First-principles data

Task: estimate the HSE06 result for three-coordinated O vacancy next to Sn and Sr dopants in the HfO2 layer of a HfO2 (3 nm)/SiO2 (3 nm) stack.
Answer: E_B 2.71 eV

Q: What does our DFT code (PBEsol) give for Si: the Si(001) surface with 1 C, 1 O and 2 H added, structure 39c75f?
A: The energy difference ΔE with respect to the starting configuration is -4.16 eV.

Task: estimate the r²SCAN result for Ce2Ac2O7 [Fd-3m].
Answer: crystallographic density D_x 7.60 g/cc, E_compound − E_competing phases -28 meV atom⁻¹ and cohesive energy 6.86 eV/atom

Task: estimate the r²SCAN result for B2 O4 Sr1 [No. 60].
Answer: net spin moment 0.0 μB per atom

Q: What does our DFT code (PBEsol) give for InP: the InP(110) surface with 1 Cl, 1 S and 2 H added, structure 4789b2?
A: The energy difference ΔE with respect to the starting configuration is -0.26 eV.

Task: estimate the r²SCAN result for zincblende BePo [No. 216].
Answer: crystallographic density D_x 7.16 g/cc, E_compound − E_competing phases -115 meV atom⁻¹ and cohesive energy 3.11 eV/atom
In the lab, it shows a density of 7.3 g/cm³ (sphalerite).

Q: What does r²SCAN give for Cs2 Nb1 Te8 Zr11 [No. 51]?
A: The ΔE_f is -0.9 eV/atom.

Task: estimate the r²SCAN+rVV10 result for Hg3S2F2 [I213].
Answer: ΔE_f -0.9 eV/atom

Task: estimate the r²SCAN result for Co6 P4 Y1 [No. 187] (nonmagnetic calculation).
Answer: crystallographic density D_x 7.39 g/cc, cohesive energy 4.85 eV/atom and density of states at the Fermi energy 0.62 per eV per atom

Q: What does r²SCAN give for Y2Zr3Pt3 [Cmcm]?
A: The average volume per atom is 21 Å³/atom.

Q: What does VASP (PBE+U) give for the Au(100)/MgO/NiO stack strained by −2%?
A: The φ is 4.36 eV, the E_ord is 51.7 meV and the work of separation (WoS) is 0.324 J m-2.

Q: What does VASP (PBE, initial state) give for the H3CO–Si(O)(O)–CH2–Si–Br dimer under +1% strain?
A: The oxygen 1s binding-energy shift ΔE_B is -0.32 eV, the ΔBE(Si 2p, left atom) is 1.37 eV and the Si 2p binding energy shift of the right atom is 0.37 eV.

Q: What does r²SCAN+rVV10 give for As1 Cd1 O6 Ta1 [No. 149]?
A: The net spin moment is 0.0 μB per atom.

Task: estimate the VASP (PBEsol, Makov-Payne) result for complex of a 4-fold coordinated vacancy with neighboring Ti and Sc atoms in HfO2 for Δμ(O) = −4.15 eV.
Answer: thermal trap depth of the first electron 1.38 eV and defect relaxation energy for the first captured electron 0.911 eV

Q: What does PBE give for the Cs1 Sr1 Te4 Y2 (0001) surface [No. 166] (alternative slab cut)?
A: The surface energy is 0.4 J m-2.

Q: What does r²SCAN+rVV10 give for Li1 Te2 Y1 [No. 164]?
A: The crystallographic density D_x is 5.15 g/cc and the cohesive energy is 4.28 eV/atom.

Task: estimate the r²SCAN+D4 result for Al1 Bi1 O6 Te1 [No. 149].
Answer: smallest energy separation to the next band among states near the valence band maximum 1.27 eV, lowest hole effective mass in any crystal direction 0.47 m_e, m_h* along the heaviest direction 0.86 m_e and energy separation to the next band at the valence band maximum 1.48 eV

Task: estimate the r²SCAN result for Ca4Cu3P3 [R3m].
Answer: ΔE_f -0.9 eV/atom

Task: estimate the r²SCAN result for Ga1 Ni3 Sb1 [No. 187].
Answer: net spin moment 0.0 μB per atom

Task: estimate the r²SCAN result for cristobalite-like BPO4.
Answer: crystallographic density D_x 2.79 g/cc, E_compound − E_competing phases -185 meV atom⁻¹ and cohesive energy 5.97 eV/atom
In experiments on it, the density is 2.804 g/cm³ (tetragonal, X-ray density, grown by chemical transport).

Q: What does r²SCAN+rVV10 give for MgSnCl6 [R-3]?
A: The net spin moment is 0.0 μB per atom.

Q: What does r²SCAN+rVV10, averaged at 300 K give for PbCu2GeS4 [P3121]?
A: The average hole effective mass is 1.10 m_e.

Task: estimate the VASP (rev-vdW-DF2) result for SiO2 with the LAU topology at 205 K and 2 bar (10% Kr/Ar feed, P_des = 0.02 bar).
Answer: cyclic working capacity 0.000 mmol/g

Task: estimate the r²SCAN+rVV10 result for TlYSe2 [R-3m].
Answer: ΔE_f -1.6 eV/atom

Task: estimate the r²SCAN result for H6 Na2 Pt1 [No. 225].
Answer: ΔE_f -0.4 eV/atom

Q: What does r²SCAN give for α-K2ZnBr4?
A: The crystallographic density D_x is 3.24 g/cc, the E_compound − E_competing phases is 13 meV atom⁻¹ and the cohesive energy is 2.81 eV/atom.

Task: estimate the r²SCAN result for Tl2CuAlF6 [Fm-3m].
Answer: crystallographic density D_x 7.25 g/cc, E_compound − E_competing phases 86 meV atom⁻¹ and cohesive energy 4.24 eV/atom

Q: What does r²SCAN give for brucite (Mg(OH)2)?
A: The crystallographic density D_x is 2.42 g/cc, the E_compound − E_competing phases is -20 meV atom⁻¹ and the cohesive energy is 4.28 eV/atom.
Experimentally, Mg(OH)2 (P-3m1) has a density of 2.4 g/cm³ (brucite) and a cohesive energy of 2007 kJ/mol (standard enthalpy of atomization).

Q: What does r²SCAN+rVV10 give for a neutral Se vacancy in Cu3VSe4 [P-43m] (Se-rich)?
A: The formation enthalpy is 3.6 eV.

Q: What does PBE give for Cs1 Ge1 Rh1 [No. 129]?
A: The ΔE_f is -0.4 eV/atom.

Q: What does a learned potential, on a structure that the potential relaxed and DFT didn't give for Al7 Hf1 Sc1 Ti1 [No. 25]?
A: The mean atomic volume of the structure optimised with a machine-learned potential and not with DFT is 16.79 Å³/atom, the MLIP formation energy (MLIP-relaxed structure, no DFT relaxation) is -0.420 eV/atom and the MLIP energy above competing phases (MLIP-relaxed structure, no DFT relaxation) is 35 meV atom⁻¹.

Q: What does r²SCAN+rVV10 give for the I1 La1 Ni1 Y1 (100) surface [No. 62] (nonmagnetic calculation)?
A: The E_vac − E_F is 3.8 eV.